DFT results

Mo2CrPdN (P4/mmm) / MACE-MPA-0 (machine-learned potential) / E_f: -0.18 eV per atom
15R-zinc(II) sulfide (R3m), +1.5% [0001] uniaxial strain / M06-SX / calculated band gap: 3.37 eV [experiment: unstrained ZnS (β, F-43m): band gap = 3.66 eV]